DFT results

| formula | system | theory | remark | result |
|---|---|---|---|---|
| an extra Br atom in amorphous Ru50Ta50 | in one cell, at the most stable site, with nearby atoms Ru 2.43, Ru 2.56, Ta 2.57, Ru 2.58, Ta 2.72, Ta 2.73 Å away, without zero-point energy | RPBE on rescaled r2SCAN geometries | not checked against measurements; a site's energy may be too low, if the glass itself settled; a learned potential made the glass | dissolution energy per atom from gaseous Br2 at the most stable site 1.76 eV |
| amorphous In-Zn oxide (In:Zn = 2:1) | In atom (with a share of the trapped electrons; neighbours O at 2.12, 2.15, 2.18 and 2.22 Å; nearest metal In at 2.78 Å; 1.96 Å from the defect) at an O vacancy (charge 0; the missing O was bonded to 3 In; nearest metals In at 1.9 Å, In at 2.0 Å, In at 2.5 Å, Zn at 3.0 Å and Zn at 3.1 Å) | HSE06 on r2SCAN geometries | such values missed their lab check, which had only other elements; a learned potential made the glass | ¹¹⁵In quadrupolar coupling constant C_Q -160 MHz; electric field gradient asymmetry parameter 0.44 |